First-principles data

Task: estimate the r2SCAN result for Zr2CN [R-3m].
Answer: mass density 6.88 g cm⁻³, ΔE vs. competing phases 8 meV atom⁻¹, cohesive energy 7.47 eV atom⁻¹ and electronic DOS g(E_F) 0.25 per eV per atom

Task: estimate the r2SCAN result for cubic Rh31Zn [Pm-3m].
Answer: mass density 12.32 g cm⁻³, ΔE vs. competing phases 8 meV atom⁻¹, cohesive energy 5.31 eV atom⁻¹ and electronic DOS g(E_F) 1.18 per eV per atom

Task: estimate the r2SCAN result for orthorhombic YAlGeO5 [Pbam].
Answer: hydrogenic donor ionization energy E_D 72.2 meV, effective Bohr radius of a hydrogenic donor 8.7 Å and effective static dielectric constant seen by a point charge 11.4

Q: What does r²SCAN+rVV10 give for the (013) surface plane of monoclinic SrPd2Bi2 [P21/m]?
A: The γ_surf is 0.8 J/m^2.

Q: What does r2SCAN give for cubic Ta3Cu2N [P4132]?
A: The magnetic moment is 0.0 μB per atom.

Q: What does r2SCAN give for orthorhombic Fe2CuGe2 [Pmma]?
A: The shear modulus is 73 GPa and the Young's modulus E is 181 GPa.

Task: estimate the r2SCAN result for monoclinic Ni3Ge4 [C2/m].
Answer: magnetic moment 0.0 μB per atom

Q: What does the study of a defect in HSE06 (with r²SCAN's lattice and size correction) give for Nb on the Sn site (Nb_{Sn}) in orthorhombic Ti7Sn3O20 [Cmmm]?
A: The HSE06 donor charge transition level below the conduction band minimum is 0.28 eV and the HSE06 ionization energy of the deepest defect level, measured from the nearer band edge is 0.28 eV.

Q: What does r²SCAN+rVV10 give for orthorhombic Hf3C2 [Fddd]?
A: The calculated electronic band gap is 0.0 eV.

Q: What does HSE06 give for tetragonal Zn2OTe [I-42d]?
A: The calculated direct band gap is 1.42 eV and the bandgap calculated with spin–orbit coupling (SOC) is 0.99 eV.

Q: What does r2SCAN give for PrNiZn [P-62m] (remark: 4f levels left out)?
A: The calculated electronic band gap is 0.0 eV.

Q: What does HSE06 give for orthorhombic GaAl2N3 [Cmc21]?
A: The formation energy per atom is -1.2 eV atom⁻¹.

Task: estimate the r²SCAN+rVV10 result for monoclinic RuIn15Sb8P8 [C2].
Answer: volume 29 Å³ per atom

Q: What does r2SCAN give for MnAl2 [I4/mmm] (no spin)?
A: The volume is 13 Å³ per atom.

Q: What does r2SCAN give for hexagonal LaAg2Ga3 [P6/mmm]?
A: The formation energy per atom is -0.4 eV atom⁻¹.

Task: estimate the r2SCAN result for α-SrCr2O4.
Answer: formation energy per atom -2.7 eV atom⁻¹

Q: What does r2SCAN give for tetragonal KPd2P4 [I4/mmm]?
A: The weighted surface energy of the Wulff shape is 0.49 J/m^2, the percentage of total facet area from the dominant form in the equilibrium morphology is 53 %, the particle flatness (Wulff model) is 1.023, the elongation of the Wulff polyhedron is 1, the equilibrium morphology sphericity is 0.95 and the formation energy ΔE_f for a 5 nm crystallite is -0.405 eV atom⁻¹.

Task: estimate the r²SCAN+rVV10 result for orthorhombic CClF3 [Cmc21].
Answer: mass density 2.28 g cm⁻³, ΔE vs. competing phases 19 meV atom⁻¹ and cohesive energy 3.92 eV atom⁻¹

Q: What does r2SCAN give for rhombohedral Bi6WO12 [R-3]?
A: The mass density is 9.19 g cm⁻³, the ΔE vs. competing phases is 12 meV atom⁻¹ and the cohesive energy is 4.45 eV atom⁻¹.

Task: estimate the r2SCAN result for the (013) surface plane of orthorhombic Sc4NiGe8 [Pmm2] (NSP calculation).
Answer: γ_surf 1.1 J/m^2

Task: estimate the r2SCAN result for the (103) surface plane of tetragonal TaP [I41md].
Answer: γ_surf 2.5 J/m^2

Task: estimate the r²SCAN+rVV10 result for the (101) surface plane of orthorhombic YIrGe [Pnma].
Answer: γ_surf 1.5 J/m^2

Q: What does the study of adsorption in HSE06+D4 (starting from r²SCAN's structures) give for the (011) surface plane of orthorhombic Ca6Pd5 [Immm]?
A: The OH adsorption energy (HSE06+D4) is -1.87 eV, the energy of adsorption of oxygen from D4-corrected HSE06 is -1.53 eV and the E_ads(O) − E_ads(OH) (HSE06+D4) is 0.34 eV.

Q: What does HSE06 give for monoclinic Cu2GeSeS2 [Cc]?
A: The calculated electronic band gap is 1.1 eV.

Task: estimate the HSE06 result for monoclinic MgBe2S3 [Cc] (carriers: electrons).
Answer: min[E_CB2(k) − E_CB1(k)] for k near the CBM (HSE06, up to 5 eV) 1.94 eV

Q: What does the study of doping limits (r²SCAN, against HSE06's band edges) give for delafossite AgAlO2 [R-3m]?
A: The n-type doping limit below the conduction band minimum is 0.56 eV and the p-type doping limit above the VBM is -0.64 eV.

Q: What does r2SCAN give for Ca4Ni3C5 [C2/m]?
A: The mass density is 3.54 g cm⁻³, the ΔE vs. competing phases is -23 meV atom⁻¹, the cohesive energy is 5.29 eV atom⁻¹ and the electronic DOS g(E_F) is 0.20 per eV per atom.

Q: What does HSE06+D3 give for monoclinic MoTe16Se7O56 [Cm]?
A: The calculated electronic band gap is 4.2 eV.

Q: What does r²SCAN+rVV10 give for the (110) surface of Ca3Bi2O [Cmcm]?
A: The γ_surf is 0.7 J/m^2.

Task: estimate the r2SCAN result for tetragonal ErPt5Si [P4/mmm].
Answer: volume 16 Å³ per atom

Q: What does HSE06 give for monoclinic Cu2ZnSiSeS3 [Cm]?
A: The calculated electronic band gap is 2.3 eV.

Q: What does r²SCAN+rVV10 give for cubic BaSnO3 [Pm-3m]?
A: The bulk modulus B_0 is 164 GPa.
Measurements on BaSnO3 (Pm-3m) find a bulk modulus of 146 GPa (cubic, ceramic).